Formula	Symmetry	System	Functional	Remark	Result
PdNiGe	No. 129	Al_Pd defect, 1 of 8 replaced	r2SCAN+rVV10	-	density of states within about 0.4 eV of the Fermi energy 0.373 states/eV per atom
(110) UNi₂Sn surface	No. 225	slab thickness = 6.8 Å	PET-OMat-S (machine-learned potential)	-	surface energy per unit area 1.24 J m⁻²
(001) Ti₄SnTe₈ surface	No. 216	slab thickness = 5.6 Å	SevenNet-l3i5 (machine-learned potential)	-	surface energy per unit area 0.12 J m⁻²
ZrTiNi₂Ge₂	No. 115	-	r2SCAN	-	average volume per atom 15.8 Å³/atom
Y₂FeZnC	No. 123	neutral V_C defect, calculated in a cell of 30 atoms	r2SCAN	doubtful	density of states within about 0.4 eV of the Fermi energy 0.552 states/eV per atom; spin polarisation in the vicinity of the Fermi level -8.92 %; net spin magnetisation per cell 2.524 μB; largest atomic spin magnetic moment 2.102 μB
(001) CaMgIn surface	No. 129	slab thickness = 16.4 Å	HSE06	doubtful	density of states within about 0.2 eV of the Fermi energy 0.479 states/eV per atom
Ru₃Rh₃Co	No. 160	Cu_Ru defect (site 3 of 3), 8.33% Cu doping	PBEsol	-	density of states within about 0.4 eV of the Fermi energy 1.226 states/eV per atom; spin polarisation in the vicinity of the Fermi level -5.41 %; net spin magnetisation per cell 7.903 μB; largest atomic spin magnetic moment 1.798 μB
calcium scandate	No. 141	P_O defect, 1 of 16 replaced	PBEsol+SOC	-	net spin magnetisation per cell 1 μB; largest atomic spin magnetic moment 0.305 μB; magnitude of the largest atomic orbital magnetic moment 0.004 μB